Task: estimate the DFT-PBEsol result for an Zr monomer at a B step, the kind with triangular microfacets, on Zr(0001).
Answer: distance to the nearest Zr atom (at the step's foot) 2.73 Å and magnitude of its Hirshfeld spin moment (at the step's foot) 0.00 μB